DFT results

Compound & Space group & Case & Method & Remark & Result \\
\hline
AlB2PAs2 & Imm2 & (100) surface, 7.0 Å film & DFT-r2SCAN & - & mean nearest-neighbor separation 2.043 Å; separation of the film's two opposite outermost atomic planes 5.724 Å; smallest interatomic separation 1.920 Å \\
YInBi2 & P4/mmm & (110) surface, 5.9 Å film & DFT (LDA) & - & N(E) within ~0.2 eV of E$_F$ 0.600 states/eV per atom \\
L21 AlCu$_2$Ti & - & Hg substitutional on Al, 1 out of 8 & DFT-PBEsol & - & N(E) within ~0.4 eV of E$_F$ 0.437 states/eV per atom \\
AgInSn & F-43m & - & DFT-PBEsol & - & average volume per atom 24.1 Å^3/atom \\
MnP-type FeAs & Pnma & (001) surface, 8.9 Å film & HSEsol & not the ground state & N(E) within ~0.2 eV of E$_F$ 0.214 states/eV per atom; spin polarisation in the vicinity of the Fermi level 42.11 %; largest atomic spin magnetic moment 2.873 Bohr magnetons \\
CrB-type GeY & Cmcm & (1 1 0) face, film 11.8 angstroms in thickness & DFT-r2SCAN & - & γ$_{surf}$ 1.63 J/m2 \\
perovskite YGaO3 & Pnma & Cd substituting for Ga, 1 in 8 & DFT-r2SCAN & - & substitutional energy 4.56 eV \\
AsMnNi$_{14}$ & P4/mmm & neutral Ni vacancy (site 1 of 5), 32 atoms per supercell & DFT-PBEsol & - & N(E) within ~0.4 eV of E$_F$ 1.335 states/eV per atom; spin polarisation in the vicinity of the Fermi level -33.03 %; largest atomic spin magnetic moment 3.001 Bohr magnetons \\